Computed values

SevenNet-0 (machine-learned potential) gives MoZnN₂ [P3m1, #156] an E_f of 0.06 eV per atom. SOGGA11 gives Ni₄PdCoPt₂Si₄ [Amm2, #38] a volume of 12.9 Å³/atom.